{"formula": "Pu2Tc2Ge2C", "sg": "C2/m", "xc": "r2SCAN meta-GGA", "DOS at EF with SOC [per eV per atom]": 1.01}
{"formula": "KGaP2O7", "sg": "P21/c", "xc": "r2SCAN meta-GGA", "magnitude of e²qQ/h at the Ga site [MHz]": 4.29, "highest-frequency Ga NQR line [MHz]": 2.20}
{"formula": "Y4Mg2C", "sg": "Cmmm", "xc": "r2SCAN meta-GGA", "CIELAB lightness L*": 76, "a*": -2, "CIELAB b* (+ yellow, − blue)": 4, "CIELAB chroma C*": 4}
{"formula": "Sr2CaPt4Sb3", "sg": "P-4m2", "xc": "r2SCAN meta-GGA", "magnitude of e²qQ/h at the Ca site [MHz]": 2.76, "highest-frequency Ca NQR line [MHz]": 0.591}
{"formula": "Nb6RhIr", "sg": "Pm-3", "xc": "r2SCAN meta-GGA", "DOS at EF with SOC [per eV per atom]": 0.57, "SOC-corrected cohesive energy [eV atom⁻¹]": 6.63}
{"formula": "SrNiCu", "sg": "P-6m2", "xc": "r2SCAN meta-GGA", "Ni 3d orbital occupancy per atom": 9.1, "Ni 3d-band center vs. EF (occupied states) [eV]": -1.21, "Cu 3d orbital occupancy per atom": 9.8, "Cu 3d-band center vs. EF (occupied states) [eV]": -3.04}
{"formula": "Li4P4O8N4H4·4H2O", "sg": "P-1", "xc": "r2SCAN meta-GGA", "electron band mass [m₀]": 0.60}
{"formula": "SrMgBiF", "sg": "P4/nmm", "xc": "r2SCAN+rVV10", "mean atoms-in-molecules (AIM) charge on Sr [e]": 1.60, "mean atoms-in-molecules (AIM) charge on Mg [e]": 1.52, "mean atoms-in-molecules (AIM) charge on Bi [e]": -2.23, "mean atoms-in-molecules (AIM) charge on F [e]": -0.90}
{"formula": "Ti2Ge", "sg": "P-62m", "xc": "r2SCAN meta-GGA", "absorption cross section per particle volume (C_abs/V) for a small sphere immersed in water, 400 to 700 nm [μm²/μm³]": 14, "absorption cross section per particle volume (C_abs/V) for a small sphere immersed in water, 700 to 1350 nm [μm²/μm³]": 4.0}
{"formula": "Li2ZrTiRh2Sn2", "sg": "P-4m2", "xc": "r2SCAN meta-GGA", "shortest Li–Sn distance [Å]": 2.70, "shortest Li–Ti distance [Å]": 2.70, "shortest Rh–Sn distance [Å]": 2.72, "shortest Ti–Rh distance [Å]": 2.72, "shortest Zr–Rh distance [Å]": 2.78}
{"formula": "Gd8CrTe13Cl", "sg": "Cmc21", "xc": "r2SCAN+rVV10", "DOS at EF [per eV per atom]": 0.029}
{"formula": "Ca2YGa4", "sg": "Immm", "xc": "r2SCAN meta-GGA", "Y 4d orbital occupancy per atom": 1.9, "Y 4d-band center vs. EF (occupied states) [eV]": -1.87, "Ga 4s orbital occupancy per atom": 1.1, "Ga 4s-band center vs. EF (occupied states) [eV]": -6.38, "Ga 4p orbital occupancy per atom": 2.7, "Ga 4p-band center vs. EF (occupied states) [eV]": -2.11}
{"formula": "Sr2Pb2CuFeO6", "sg": "Pnc2", "xc": "r2SCAN+U", "Sr-site Vzz [×10²¹ V/m²]": -1.64, "EFG asymmetry parameter η at the Sr site": 0.36, "magnitude of e²qQ/h at the Sr site [MHz]": 12.1, "highest-frequency Sr NQR line [MHz]": 2.00, "Pb-site Vzz [×10²¹ V/m²]": -43.3, "EFG asymmetry parameter η at the Pb site": 0.59}
{"formula": "Na3Li3CoCl8", "sg": "R-3m", "xc": "r2SCAN+U", "electron DOS mass mde [m₀]": 19, "300 K effective density of conduction-band states NC [per cm³]": 2.1e+21, "energy separation to the next conduction band of the same spin [eV]": 0.60, "effective hole mass [m₀]": 3.0, "mh* (DOS) [m₀]": 3.9, "NV (300 K) [per cm³]": 1.9e+20}
{"formula": "Ba2NCl", "sg": "R-3m", "xc": "r2SCAN+rVV10", "band-gap shift per unit pressure [meV/GPa]": -52.9, "computed dE_g/d ln V [eV]": 2.49, "computed change in the smallest direct energy gap per unit volumetric strain [eV]": 2.49, "bulk modulus [GPa]": 47.0}
{"formula": "C17H17BrO5", "sg": "P21", "xc": "r2SCAN+rVV10", "energy separation ΔE to the next valence band [eV]": 0.00}
{"formula": "SrMgZn2Ge2", "sg": "P-3m1", "xc": "r2SCAN meta-GGA", "average imaginary part of the interband relative permittivity (800–2500 nm)": 13}
{"formula": "NaTl(SO4)2", "sg": "C2/m", "xc": "r2SCAN meta-GGA", "Tl 6s orbital occupancy per atom": 0.7, "Tl 6s-band center vs. VBM (occupied states) [eV]": -6.55, "Tl 6p orbital occupancy per atom": 0.7, "Tl 6p-band center vs. VBM (occupied states) [eV]": -5.53, "S 3p orbital occupancy per atom": 1.2, "S 3p-band center vs. VBM (occupied states) [eV]": -6.02}
{"formula": "Ca4LaY3Se8", "sg": "R-3m", "xc": "r2SCAN+rVV10", "elastic constant C11 [GPa]": 121, "elastic constant C12 [GPa]": 33.1, "elastic constant C13 [GPa]": 48.6, "elastic constant C33 [GPa]": 104, "elastic constant C44 [GPa]": 57.9, "elastic constant C14 [GPa]": -21.9}
{"formula": "Zr3PdAu2Al3", "sg": "P-62m", "xc": "r2SCAN meta-GGA", "Al 3p orbital occupancy per atom": 2.5, "Al 3p-band center vs. EF (occupied states) [eV]": -3.14}
{"formula": "Zr3TiIn", "sg": "Cmcm", "xc": "r2SCAN meta-GGA", "Ti-site Vzz [×10²¹ V/m²]": 0.67, "EFG asymmetry parameter η at the Ti site": 0.47, "magnitude of e²qQ/h at the Ti site [MHz]": 4.00, "highest-frequency Ti NQR line [MHz]": 0.839, "In-site Vzz [×10²¹ V/m²]": 6.48, "EFG asymmetry parameter η at the In site": 0.67}
{"formula": "RbTlTe5", "sg": "Cm", "xc": "HSE06 hybrid DFT", "computed Eg [eV]": 0.4}
{"formula": "Mn2NiPtN", "sg": "P4/mmm", "xc": "r2SCAN meta-GGA", "net magnetic moment μ [μB per atom]": 0.0}
{"formula": "Bi2CrS4", "sg": "C2/m", "xc": "r2SCAN meta-GGA", "DOS at EF with SOC [per eV per atom]": 0.18}